Relaxed structures from a DFT study of interstitial N near the interface of amorphous Al2O3 on amorphous InGa3Zn2O8

They can include metastable forms and reference structures, such as a clean host or a free molecule. Learned potentials proposed many of the starting structures, and made any amorphous part.

A periodic cell (Al52Ga30In10NO158Zn20, charge +3), relaxed in r2SCAN:
271
Lattice="11 0 0 0 11 0 0 0 25.3497" pbc="T T T"
O 7.879 9.26 0.079
In 2.385 3.838 0.312
O 0.335 10.031 0.266
Zn 7.198 0.025 0.607
Zn 3.597 0.721 0.667
O 8.667 6.539 0.858
O 6.549 6.848 0.861
Ga 9.588 9.133 0.913
Ga 5.449 4.907 0.991
O 3.706 5.479 0.957
Ga 3.264 7.298 1.037
O 5.761 3.03 1.151
N 7.64 6.171 1.316
O 1.528 7.886 1.288
O 8.987 3.823 1.506
In 0.108 6.334 1.469
O 0.107 1.165 1.645
O 2.957 2.346 1.669
Zn 10.764 3.038 1.694
O 3.318 10.154 1.725
Zn 1.452 9.922 1.873
O 8.884 10.53 2.109
O 6.128 0.24 2.213
O 0.688 4.545 2.441
O 9.951 7.902 2.381
Ga 5.963 1.992 2.644
O 4.12 7.759 2.616
O 5.847 5.298 2.84
Ga 10.187 0.429 3.11
Zn 7.999 4.255 3.129
O 7.273 7.96 3.326
Ga 2.76 2.063 3.45
Ga 5.675 7.118 3.389
Ga 3.892 9.941 3.439
In 7.251 10.023 3.544
O 0.42 10.009 3.571
O 7.383 2.485 3.667
O 1.006 6.78 3.847
O 4.619 2.488 3.877
Ga 10.917 8.248 3.928
Zn 4.645 4.487 4.045
O 2.879 0.401 4.115
Ga 1.226 4.828 4.178
O 10.037 1.867 4.258
Zn 2.887 7.138 4.269
Zn 8.525 7.08 4.418
O 5.392 9.757 4.457
O 1.74 2.969 4.627
O 8.456 5.257 4.639
O 3.039 5.23 4.744
O 2.915 8.949 4.909
O 8.661 10.743 4.905
Ga 8.293 1.631 5.072
O 5.011 7.183 5.134
Zn 1.632 10.47 5.157
O 9.877 8.019 5.446
Ga 5.312 2.382 5.646
O 5.805 4.162 5.7
O 6.592 1.123 5.91
Zn 10.682 2.848 5.86
O 0.46 4.68 5.89
Ga 4.515 8.849 5.98
Zn 4.718 5.839 6.422
O 8.728 2.792 6.505
In 7.681 4.798 6.574
O 0.51 10.242 6.642
In 2.352 3.827 6.657
In 9.178 9.68 6.704
O 3.919 2.369 6.819
Zn 10.743 6.269 6.775
O 4.466 10.46 6.976
O 7.118 9.215 7.158
Ga 6.258 10.822 7.229
O 1.398 7.052 7.359
O 0.898 2.395 7.484
O 9.156 5.788 7.588
O 6.222 6.08 7.633
O 3.61 5.066 7.792
O 4.172 8.077 7.78
Ga 0.877 8.712 7.759
Zn 1.45 0.52 7.862
O 8.998 0.243 8.15
O 10.119 8.678 8.355
Ga 4.465 1.911 8.521
In 8.073 2.136 8.498
O 6.154 1.134 8.597
Zn 2.905 6.717 8.723
Ga 3.846 9.826 8.711
O 7.125 4.002 8.757
In 6.189 7.865 8.772
O 1.979 9.638 8.834
Ga 5.406 4.852 8.927
O 3.183 0.739 8.986
Ga 0.363 2.739 9.275
Zn 8.825 5.1 9.351
O 9.623 3.213 9.545
O 5.481 9.694 9.629
O 4.572 3.3 9.71
O 0.273 0.897 9.804
O 1.65 3.96 9.784
Ga 9.506 7.884 9.88
Ga 9.619 10.959 9.89
O 4.857 6.317 9.961
O 7.781 7.305 9.965
O 10.069 6.234 10.436
Zn 1.943 0.105 10.455
O 2.072 6.989 10.548
Zn 6.304 0.195 10.556
O 8.187 1.003 10.577
Ga 3.108 3.361 10.832
O 9.843 9.444 10.956
In 0.804 5.425 11.165
O 3.039 9.796 11.275
O 2.482 1.791 11.562
In 9.149 2.571 11.696
Zn 7.902 6.32 11.749
Ga 4.496 6.364 11.777
Ga 2.225 8.298 11.876
O 5.333 1.012 12.025
O 0.009 3.532 11.954
O 3.524 4.707 12.032
O 8.207 4.443 12.112
O 6.13 6.889 12.412
Zn 3.725 0.122 12.541
O 10.316 1.073 12.816
Ga 1.101 1.555 12.822
Ga 9.898 9.086 12.832
O 3.518 7.467 12.948
O 8.542 7.833 12.955
O 0.674 8.326 12.982
O 0.674 5.637 13.273
Ga 6.193 1.859 13.376
O 1.989 0.043 13.469
Ga 6.781 8.239 13.532
O 8.042 2.112 13.614
O 5.992 3.671 13.634
Al 0.083 4.055 13.676
O 6.592 10.034 13.746
Zn 4.114 4.13 13.752
Al 7.829 4.082 13.816
O 1.302 2.853 14.073
Al 0.75 7.053 14.263
O 9.752 10.013 14.416
Ga 9.473 0.928 14.585
O 9.572 4.033 14.577
O 7.527 5.586 14.789
Al 3.781 7.49 14.794
O 4.243 5.698 14.995
O 3.411 9.298 15.046
O 5.539 1.352 15.085
O 5.812 7.607 15.074
Al 2.031 10.453 15.111
O 2.135 6.791 15.259
O 10.378 7.264 15.309
Al 6.513 10.842 15.283
O 3.322 3.422 15.488
Al 5.909 5.778 15.616
Al 8.825 6.471 15.707
Al 1.493 2.501 15.839
O 8.106 0.355 15.895
O 10.579 1.893 15.89
Al 2.595 5.127 15.87
Al 9.996 8.974 15.918
O 2.324 0.934 16.012
O 0.728 9.622 16.026
Al 4.834 2.689 16.135
O 0.892 4.275 16.136
O 8.316 8.195 16.064
Al 9.907 3.572 16.385
O 5.873 4.11 16.467
O 5.798 9.813 16.499
Al 6.639 8.208 16.701
Al 4.128 9.367 16.678
O 8.188 2.864 16.92
O 9.08 5.181 16.933
O 4.149 7.659 16.982
O 6.758 6.359 17.177
Al 7.407 4.406 17.335
Al 8.085 1.208 17.452
O 4.39 1.916 17.62
O 2.744 5.314 17.611
O 2.984 10.171 17.634
O 1.643 2.508 17.791
Al 1.225 9.586 17.757
Al 2.765 0.994 17.88
Al 3.008 6.985 18.137
O 10.301 9.08 18.115
O 10.394 3.445 18.237
Al 1.305 4.329 18.218
O 6.648 0.633 18.328
O 1.521 7.93 18.256
O 6.973 8.549 18.423
O 9.46 0.79 18.488
Al 0.03 1.785 18.545
O 1.006 0.174 18.579
O 0.249 5.696 18.674
Al 7.379 6.854 18.891
Al 9.583 5.03 18.973
Al 10.874 7.415 18.979
O 7.619 4.721 19.077
O 9.11 6.835 19.107
Al 5.205 1.543 19.158
Al 6.506 10.071 19.315
Al 9.568 10.216 19.334
O 3.497 0.904 19.645
O 4.903 9.323 19.717
O 3.653 6.799 19.755
O 2.068 4.212 20.004
O 5.976 2.917 20.11
O 6.142 6.459 20.109
O 8.056 10.012 20.228
O 0.583 1.871 20.261
Al 1.129 0.118 20.449
Al 6.263 4.701 20.442
O 5.795 0.448 20.612
O 2.259 9.695 20.61
Al 3.091 5.476 20.748
O 0.285 7.473 20.715
Al 5.047 7.805 20.67
Al 3.916 10.468 20.661
O 9.849 4.704 20.761
O 10.568 10.309 20.753
Al 1.476 3.018 21.186
Al 6.587 1.811 21.411
O 4.533 4.698 21.487
Al 0.255 5.76 21.512
Al 1.862 8.108 21.535
O 6.348 8.488 21.811
O 8.294 2.166 21.908
O 1.992 6.239 21.866
O 3.745 8.092 21.945
Al 7.75 9.459 21.874
Al 8.862 3.912 21.979
O 7.264 4.746 21.972
O 2.862 2.392 22.157
O 1.155 0.364 22.257
O 0.686 4.002 22.373
O 4.022 10.869 22.51
Al 4.229 3.375 22.62
Al 10.782 10.166 22.551
O 9.276 9.024 22.685
O 5.706 2.395 22.837
O 7.205 10.942 22.896
Al 2.602 0.829 23.018
O 10.401 6.033 23.04
O 0.954 8.822 23.047
Al 8.499 1.135 23.387
Al 6.765 5.668 23.39
Al 9.597 7.475 23.515
Al 5.479 10.71 23.509
Al 4.305 7.942 23.558
O 9.285 3.845 23.746
O 10.069 0.474 23.808
O 7.917 6.954 23.804
Al 0.021 4.398 23.942
O 5.423 6.647 23.913
O 5.439 9.137 24.312
O 4.084 3.447 24.395
O 2.157 0.778 24.695
Al 5.699 2.525 24.7
O 6.662 4.431 24.746
O 2.954 7.998 24.679
Al 6.783 8.025 24.701
O 7.657 1.805 24.845
Al 1.145 8.491 24.809
O 5.257 0.781 24.921
O 0.443 2.831 25.02
O 10.432 7.805 25.053
Al 0.397 0.93 25.155
O 0.958 5.332 25.154
Ga 8.276 3.536 25.25

A periodic cell (Al52Ga30In10NO158Zn20, net moment 1 μB), relaxed in r2SCAN:
271
Lattice="11 0 0 0 11 0 0 0 25.3497" pbc="T T T"
Ga 8.244 3.88 0.007
O 0.868 10.173 0.023
In 2.398 3.777 0.294
O 7.586 9.373 0.257
Zn 7.066 0.187 0.516
O 5.38 7.061 0.594
Zn 3.57 0.74 0.678
O 8.896 5.818 0.688
Ga 5.415 5.143 0.905
N 8.092 6.906 0.852
Ga 3.411 7.248 0.98
O 5.72 3.149 1.131
O 3.56 5.34 1.214
Ga 9.041 8.615 1.238
In 0.062 6.286 1.342
O 1.552 7.814 1.262
O 0.097 1.103 1.613
O 2.913 2.321 1.713
Zn 10.697 2.988 1.718
O 8.782 3.369 1.652
O 3.39 10.185 1.747
Zn 1.506 9.794 1.789
O 6.241 0.401 2.244
O 8.97 10.25 2.286
O 0.524 4.55 2.498
Ga 6.035 2.151 2.612
O 9.965 7.61 2.645
O 4.013 7.812 2.743
O 6.033 5.405 2.753
Ga 10.268 0.31 3.05
Zn 8.112 4.232 3.2
Ga 5.686 7.204 3.259
O 7.262 8.073 3.253
Ga 2.804 2.059 3.484
Ga 3.871 9.902 3.471
O 0.528 9.923 3.554
In 7.233 10.115 3.57
O 4.641 2.569 3.863
O 7.286 2.558 3.903
Zn 4.742 4.58 3.895
Ga 0.045 8.189 4.023
O 1.142 6.76 4.054
Zn 8.626 7.067 4.113
O 2.921 0.408 4.177
O 10.056 1.729 4.244
Ga 1.255 4.843 4.154
Zn 2.996 7.118 4.34
O 5.393 9.848 4.495
O 1.714 2.947 4.626
O 8.566 5.298 4.655
O 3.129 5.147 4.76
O 2.94 8.955 5.021
O 8.57 10.724 5.049
Ga 8.35 1.609 5.134
O 5.098 7.224 5.113
Zn 1.653 10.467 5.17
O 9.911 7.978 5.493
Ga 5.438 2.483 5.58
O 5.874 4.273 5.661
Zn 10.781 2.822 5.766
O 0.51 4.677 5.898
Ga 4.578 8.869 5.995
O 6.659 1.233 6.095
Zn 4.783 5.857 6.386
O 8.841 2.824 6.511
In 2.429 3.847 6.591
In 7.742 4.862 6.554
Zn 10.736 6.292 6.663
In 9.158 9.608 6.727
O 0.524 10.238 6.659
O 4.029 2.425 6.781
O 4.514 10.47 7.026
O 7.1 9.205 7.242
Ga 6.3 10.846 7.28
O 1.373 7.033 7.44
O 0.967 2.393 7.468
O 9.199 5.819 7.628
O 6.25 6.099 7.664
Zn 1.493 0.522 7.824
O 3.657 5.088 7.783
O 4.186 8.08 7.807
Ga 0.887 8.713 7.77
O 8.964 0.227 8.163
O 10.138 8.721 8.415
Ga 4.486 1.916 8.484
In 8.082 2.145 8.461
O 6.158 1.122 8.693
Zn 2.905 6.709 8.727
Ga 3.867 9.821 8.721
O 7.134 3.998 8.751
In 6.177 7.87 8.813
O 2.001 9.632 8.85
Ga 5.401 4.856 8.906
O 3.184 0.76 8.966
Ga 0.376 2.729 9.223
Zn 8.847 5.081 9.352
O 9.644 3.207 9.557
O 4.562 3.298 9.7
O 5.451 9.675 9.72
O 0.263 0.897 9.799
O 1.629 3.946 9.828
Ga 9.511 7.875 9.898
Ga 9.607 10.96 9.894
O 4.854 6.303 9.985
O 7.778 7.335 10.008
Zn 1.936 0.092 10.421
O 10.05 6.228 10.491
Zn 6.301 0.218 10.576
O 8.198 1.012 10.609
O 2.077 6.953 10.601
Ga 3.107 3.341 10.831
O 9.828 9.447 10.981
In 0.779 5.391 11.218
O 2.996 9.795 11.308
O 2.476 1.763 11.556
In 9.169 2.585 11.71
Zn 7.88 6.324 11.756
Ga 4.461 6.365 11.791
Ga 2.201 8.289 11.902
O 3.522 4.684 12.047
O 5.314 1.01 12.061
O 10.994 3.547 12.068
O 8.163 4.437 12.107
O 6.102 6.891 12.432
Zn 3.692 0.127 12.552
O 10.298 1.043 12.82
Ga 1.078 1.528 12.805
Ga 9.869 9.096 12.845
O 3.504 7.477 12.982
O 8.516 7.834 12.988
O 0.642 8.331 13.003
O 0.692 5.643 13.319
Ga 6.185 1.846 13.407
O 1.972 0.03 13.504
O 8.03 2.1 13.629
Ga 6.752 8.239 13.553
O 5.981 3.66 13.662
Al 0.146 4.064 13.842
Zn 4.104 4.12 13.769
Al 7.813 4.089 13.816
O 6.577 10.036 13.778
O 1.36 2.79 14.05
Al 0.728 7.071 14.288
O 9.71 10.017 14.432
Ga 9.442 0.932 14.593
O 9.527 4.027 14.581
O 7.496 5.602 14.783
Al 3.768 7.517 14.838
O 4.214 5.705 15.003
O 5.525 1.352 15.119
O 5.79 7.613 15.1
O 3.411 9.318 15.099
Al 2.031 10.466 15.156
O 2.114 6.829 15.287
O 10.35 7.28 15.329
Al 6.49 10.835 15.321
O 3.312 3.432 15.512
Al 5.884 5.791 15.628
Al 8.79 6.484 15.716
Al 1.488 2.511 15.823
Al 2.551 5.137 15.842
O 8.083 0.357 15.927
O 10.556 1.913 15.874
O 0.836 4.3 15.893
Al 9.968 8.995 15.936
O 2.312 0.959 16.039
O 0.688 9.658 16.046
O 8.296 8.208 16.096
Al 4.814 2.689 16.167
Al 9.837 3.563 16.382
O 5.847 4.12 16.48
O 5.775 9.797 16.522
Al 6.631 8.218 16.754
Al 4.111 9.369 16.763
O 9.032 5.178 16.92
O 8.146 2.852 16.952
O 4.097 7.645 16.984
O 6.732 6.367 17.184
Al 7.377 4.408 17.352
Al 8.025 1.19 17.503
O 4.375 1.915 17.65
O 2.644 5.308 17.586
O 2.915 10.196 17.624
O 1.61 2.578 17.766
Al 1.175 9.627 17.788
Al 2.738 1.02 17.912
Al 2.92 6.984 18.11
O 10.271 9.13 18.149
O 10.383 3.483 18.221
O 1.462 7.954 18.232
Al 1.258 4.355 18.306
O 6.618 0.572 18.37
O 9.453 0.843 18.49
O 6.944 8.53 18.482
O 0.975 0.236 18.59
Al 0.006 1.823 18.555
O 0.184 5.736 18.596
Al 7.331 6.835 18.935
Al 9.546 5.062 18.999
Al 10.824 7.441 18.978
O 7.6 4.74 19.08
O 9.068 6.854 19.11
Al 5.204 1.485 19.185
Al 9.574 10.291 19.374
O 4.739 9.339 19.547
Al 6.461 9.973 19.511
O 3.453 0.909 19.663
O 3.563 6.801 19.718
O 1.956 4.273 20.019
O 6.041 2.843 20.092
O 6.044 6.42 20.075
O 0.552 1.928 20.275
O 8.094 10.147 20.257
Al 6.192 4.654 20.439
Al 1.106 0.182 20.495
O 5.734 0.396 20.642
Al 4.959 7.823 20.555
O 2.167 9.731 20.569
Al 3.041 5.498 20.75
O 0.256 7.474 20.697
Al 3.851 10.427 20.671
O 9.828 4.75 20.782
O 10.561 10.37 20.8
Al 1.412 3.084 21.227
O 4.463 4.577 21.271
O 6.353 8.702 21.355
Al 6.588 1.746 21.453
Al 1.812 8.159 21.528
Al 0.193 5.84 21.615
O 3.704 8.248 21.842
O 8.296 2.189 21.913
O 7.237 4.766 21.932
O 1.972 6.284 21.887
Al 7.748 9.533 21.892
Al 8.818 3.942 22.001
O 2.836 2.488 22.119
O 1.165 0.41 22.308
O 0.618 4.067 22.408
O 3.983 10.919 22.51
Al 4.231 3.442 22.603
Al 10.762 10.201 22.619
O 9.236 9.079 22.724
O 5.687 2.443 22.813
O 7.167 0.018 22.887
Al 2.626 0.948 23.011
O 0.904 8.808 23.006
O 10.29 6.138 23.108
O 5.075 6.323 23.241
Al 6.664 5.744 23.295
Al 4.242 7.811 23.45
Al 8.49 1.245 23.457
Al 5.436 10.652 23.506
Al 9.437 7.554 23.644
O 7.67 7.14 23.728
O 10.051 0.515 23.835
O 9.233 3.869 23.765
Al 10.963 4.378 24
O 5.464 8.988 24.066
O 4.101 3.513 24.368
O 2.922 7.918 24.604
O 2.261 1.219 24.669
Al 5.722 2.583 24.696
O 6.615 4.596 24.729
O 7.585 1.958 24.829
Al 1.168 8.52 24.785
O 5.252 0.773 24.902
Al 0.475 0.947 25.14
O 0.332 2.863 25.08
O 1 5.312 25.091
Al 6.659 7.958 25.062
O 10.328 8.008 25.153

A periodic cell (Al52Ga30In10NO158Zn20, charge +2, net moment 1 μB), relaxed in r2SCAN:
271
Lattice="11 0 0 0 11 0 0 0 25.3497" pbc="T T T"
O 7.815 9.284 0.244
In 2.413 3.851 0.3
O 0.31 9.938 0.277
Zn 7.165 0.115 0.576
Zn 3.597 0.731 0.677
O 5.627 7.075 0.687
Ga 5.674 5.193 0.877
O 8.204 5.523 0.903
Ga 3.492 7.283 1.001
Ga 9.558 9.098 1.006
O 5.848 3.186 1.108
O 3.733 5.322 1.25
O 1.595 7.797 1.268
O 9.184 3.683 1.457
In 0.145 6.284 1.542
O 0.179 1.088 1.656
O 2.972 2.352 1.694
Zn 0.014 2.956 1.75
N 9.082 5.063 1.744
O 3.352 10.165 1.739
Zn 1.5 9.805 1.828
O 6.179 0.358 2.224
O 8.947 10.529 2.171
O 0.897 4.484 2.44
O 9.915 7.838 2.473
Ga 6.037 2.125 2.58
O 4.007 7.792 2.738
O 5.938 5.416 2.838
Ga 10.261 0.402 3.144
Zn 4.144 4.611 3.144
O 7.263 8.057 3.177
Ga 5.668 7.242 3.352
Ga 2.824 2.055 3.487
Ga 3.893 9.903 3.457
In 7.264 10.098 3.537
O 7.466 2.583 3.626
O 0.506 9.982 3.572
O 4.657 2.698 3.775
Zn 7.328 4.482 3.875
O 1 6.749 3.869
Ga 10.97 8.254 3.98
Zn 8.617 7.119 4.081
O 2.981 0.415 4.17
Ga 1.267 4.813 4.206
O 10.121 1.856 4.268
Zn 2.878 7.15 4.332
O 5.419 9.765 4.449
O 3.115 5.221 4.641
O 1.789 2.947 4.677
O 8.618 5.438 4.845
O 8.672 10.792 4.923
Ga 8.35 1.696 5.046
O 2.926 8.957 4.976
O 5.084 7.226 5.141
Zn 1.687 10.503 5.176
Ga 5.393 2.584 5.518
O 9.898 8.028 5.462
O 6.126 4.253 5.616
O 6.594 1.224 5.802
Zn 10.741 2.852 5.876
O 0.516 4.701 5.916
Ga 4.556 8.844 5.998
Zn 4.872 5.706 6.227
O 8.795 2.837 6.502
O 0.53 10.274 6.632
In 2.405 3.845 6.667
Zn 10.752 6.345 6.681
In 9.197 9.696 6.692
O 4.056 2.49 6.757
In 7.845 4.954 6.765
O 4.485 10.5 6.946
O 7.126 9.295 7.149
Ga 6.27 10.911 7.094
O 1.437 7.096 7.334
O 0.955 2.42 7.502
O 6.248 6.139 7.63
O 3.701 5.123 7.693
O 9.347 5.844 7.814
O 4.203 8.14 7.805
Ga 0.914 8.749 7.752
Zn 1.462 0.541 7.862
O 9.066 0.283 8.128
O 10.16 8.734 8.37
O 6.204 1.161 8.533
Ga 4.529 1.957 8.457
In 8.112 2.159 8.47
Zn 2.963 6.751 8.666
Ga 3.888 9.889 8.687
O 7.176 4.05 8.79
In 6.201 7.93 8.77
O 2.015 9.703 8.814
Ga 5.427 4.91 8.896
O 3.229 0.811 8.954
Ga 0.404 2.754 9.29
Zn 8.89 5.066 9.519
O 9.657 3.198 9.561
O 4.596 3.342 9.665
O 5.476 9.731 9.668
O 0.307 0.915 9.812
O 1.683 3.99 9.781
Ga 9.524 7.881 9.848
O 4.845 6.347 9.949
Ga 9.651 10.963 9.868
O 7.782 7.377 9.975
Zn 1.999 0.144 10.438
Zn 6.334 0.224 10.536
O 2.081 7.017 10.527
O 8.207 1.006 10.559
O 10.052 6.291 10.595
Ga 3.148 3.37 10.812
O 9.857 9.455 10.946
In 0.84 5.449 11.173
O 3.038 9.814 11.289
O 2.503 1.814 11.561
In 9.166 2.559 11.698
Ga 4.492 6.385 11.766
Zn 7.92 6.365 11.754
O 0.016 3.554 11.942
Ga 2.221 8.313 11.871
O 5.34 1.032 12.011
O 3.536 4.718 12.022
O 8.205 4.449 12.074
O 6.126 6.903 12.404
Zn 3.752 0.113 12.556
O 10.333 1.087 12.818
Ga 1.124 1.556 12.824
Ga 9.895 9.094 12.81
O 3.509 7.476 12.949
O 8.524 7.861 12.972
O 0.67 8.333 12.984
O 0.697 5.637 13.284
Ga 6.19 1.867 13.374
O 2.01 0.056 13.487
Ga 6.759 8.257 13.531
O 8.04 2.113 13.6
O 5.994 3.682 13.614
Al 0.084 4.059 13.668
O 6.549 10.05 13.746
Zn 4.113 4.14 13.75
Al 7.826 4.099 13.786
O 1.298 2.856 14.073
Al 0.741 7.06 14.265
O 9.736 10.027 14.392
Ga 9.461 0.937 14.58
O 9.562 4.032 14.553
O 7.516 5.602 14.759
Al 3.768 7.499 14.802
O 4.231 5.704 14.993
O 5.527 1.366 15.082
O 5.793 7.616 15.071
O 3.391 9.3 15.067
Al 2.02 10.462 15.134
O 2.122 6.799 15.269
O 10.356 7.275 15.294
Al 6.488 10.848 15.29
O 3.312 3.43 15.486
Al 5.902 5.785 15.603
Al 8.799 6.485 15.704
Al 1.472 2.505 15.844
O 8.09 0.352 15.892
O 10.562 1.898 15.88
Al 2.58 5.129 15.871
Al 9.972 8.989 15.888
O 2.307 0.948 16.025
O 0.69 9.647 16.037
Al 4.815 2.692 16.144
O 0.874 4.274 16.129
O 8.3 8.215 16.061
Al 9.885 3.571 16.375
O 5.863 4.114 16.451
O 5.769 9.812 16.496
Al 6.622 8.217 16.707
Al 4.103 9.366 16.71
O 8.169 2.85 16.913
O 9.054 5.175 16.903
O 4.128 7.654 16.992
O 6.756 6.366 17.152
Al 7.396 4.396 17.322
Al 8.059 1.194 17.46
O 4.376 1.914 17.626
O 2.717 5.311 17.613
O 2.935 10.178 17.629
O 1.615 2.513 17.806
Al 1.179 9.599 17.78
Al 2.743 1.001 17.905
Al 2.967 6.986 18.135
O 10.366 3.448 18.233
Al 1.26 4.34 18.212
O 1.488 7.936 18.244
O 10.28 9.089 18.151
O 6.628 0.597 18.324
O 6.949 8.541 18.432
O 9.434 0.793 18.502
O 0.966 0.188 18.61
Al 0 1.792 18.565
O 0.2 5.715 18.607
Al 7.343 6.841 18.892
Al 9.557 5.037 18.978
Al 10.84 7.419 18.977
O 7.604 4.72 19.055
O 9.075 6.835 19.112
Al 5.198 1.504 19.161
Al 6.475 10.046 19.358
Al 9.534 10.219 19.362
O 3.494 0.886 19.648
O 4.837 9.321 19.658
O 3.578 6.807 19.763
O 1.963 4.238 20.002
O 6.057 6.418 20.041
O 6.015 2.869 20.074
O 0.518 1.874 20.296
O 8.035 10.015 20.252
Al 6.21 4.666 20.404
Al 1.049 0.124 20.495
O 5.791 0.411 20.62
Al 4.997 7.796 20.627
O 2.17 9.714 20.591
Al 3.033 5.468 20.742
O 0.262 7.46 20.712
Al 3.852 10.42 20.669
O 9.848 4.708 20.759
O 10.504 10.296 20.807
Al 1.408 3.044 21.197
O 4.463 4.573 21.327
Al 6.579 1.786 21.409
Al 1.823 8.12 21.535
Al 0.207 5.793 21.577
O 6.343 8.465 21.67
O 8.277 2.174 21.911
O 7.256 4.785 21.909
O 1.972 6.256 21.896
O 3.688 8.234 21.876
Al 7.715 9.443 21.898
Al 8.832 3.933 21.971
O 2.784 2.383 22.146
O 1.098 0.331 22.306
O 0.656 4.041 22.4
O 3.99 10.899 22.506
Al 4.181 3.356 22.574
Al 10.731 10.109 22.607
O 5.664 2.386 22.806
O 9.209 8.973 22.759
O 7.189 10.947 22.92
Al 2.561 0.825 23.027
O 10.268 6.045 23.067
O 0.909 8.768 23.086
Al 6.631 5.737 23.268
Al 8.486 1.172 23.41
O 5.068 6.359 23.393
Al 4.263 7.865 23.463
Al 5.446 10.703 23.502
Al 9.415 7.428 23.645
O 9.274 3.799 23.735
O 10.027 0.443 23.855
Al 10.997 4.34 23.984
O 7.694 6.998 23.972
O 5.433 9.069 24.184
O 4.008 3.396 24.353
O 6.533 4.44 24.561
O 2.152 0.72 24.714
Al 5.66 2.59 24.674
O 2.959 7.911 24.655
Al 1.124 8.361 24.833
O 5.269 0.794 24.925
O 7.646 1.877 24.853
O 0.472 2.785 25.027
Al 6.668 8.075 25.007
Al 0.394 0.864 25.163
Ga 8.16 3.689 25.193
O 0.941 5.309 25.152
O 10.305 7.711 25.17
